First-principles data

Crystal & Symmetry & Method & Mean distance from the Mg site to its 5 nearest neighbours [Å] \\
\hline
MgTi2P2Cl2 & Cm & PBEsol & 2.597 \\